Computed values

## orthorhombic CaAu (space group Cmcm), r2SCAN-relaxed structure, a < c < b
LAK results
ballistic conductance per unit area across the (001) plane: 0.634 ×10¹⁵ S/m²
ballistic conductance per unit area across the (100) plane: 0.391 ×10¹⁵ S/m²
ballistic conductance per unit area across the (010) plane: 0.485 ×10¹⁵ S/m²
ballistic conductance per unit area across the (110) plane: 0.410 ×10¹⁵ S/m²
ballistic conductance per unit area across the (101) plane: 0.562 ×10¹⁵ S/m²
ballistic conductance per unit area across the (011) plane: 0.620 ×10¹⁵ S/m²

## hexagonal ZrRhSn (space group P-62c), r2SCAN-relaxed structure
hybrid DFT (HSE06) results
ballistic conductance per unit area across the (0001) plane: 0.355 ×10¹⁵ S/m²
ballistic conductance per unit area across the (10-10) plane: 0.108 ×10¹⁵ S/m²
ballistic conductance per unit area across the (11-20) plane: 0.111 ×10¹⁵ S/m²
ballistic conductance per unit area across the (10-11) plane: 0.244 ×10¹⁵ S/m²

## orthorhombic ZrBi2 (space group Pnnm), r²SCAN meta-GGA geometry, axes labelled b, a, c from longest to shortest
r2SCAN with spin–orbit coupling results
remark: without dispersion, so weakly bound layers or chains may lie too far apart
ballistic conductance per unit area across the (111) plane: 0.0837 ×10¹⁵ S/m²

## hexagonal Sc5Si3 (space group P63/mcm), r2SCAN-relaxed structure
LAK results
ballistic conductance per unit area across the (0001) plane: 0.237 ×10¹⁵ S/m²
ballistic conductance per unit area across the (10-10) plane: 0.222 ×10¹⁵ S/m²
ballistic conductance per unit area across the (11-20) plane: 0.219 ×10¹⁵ S/m²
ballistic conductance per unit area across the (10-11) plane: 0.240 ×10¹⁵ S/m²